gaseous LaPhCl2, name: dichloro(phenyl)lanthanum by ωB97M-V//ωB97X-D3(BJ) → La 5d character of the excess-electron orbital in the rearranged anion 43 %, La 6s character of the excess-electron orbital in the rearranged anion 41 %, fraction of the rearranged anion's excess-electron orbital lying outside the occupied free-atom shells 14 %, excess-electron orbital RMS radius, rearranged anion 2.4 angstrom